Computed values

| formula | symmetry | theory | remark | energy of mixing from WCr2 and WMo2 in the I4/mmm structure [meV/atom] |
|---|---|---|---|---|
| WCrMo | Fmm2 | rev-vdW-DF2 | doubtful: it includes the strain energy of another functional's geometry | 36.30 |